Calculated properties

With r²SCAN, we obtain for a dilute Si solute in Sr2IrO4 (space group I41/acd) (remark: it replaces Ir) an enthalpy of solution at saturation of 1.96 eV and a volume change of -12.0 Å³ per solute atom.